According to HSE06 at r2SCAN's lattice, C on La's site in hexagonal La2O3 (P-3m1) (charge +1, at a 4-fold site of O, 4-fold site of O and a 4-fold site of O, C1 symmetry) (remark: the structure may be metastable in r2SCAN) has a mean separation of the defect's carbon atom from 3 neighbouring oxygen atoms of 1.294 angstrom.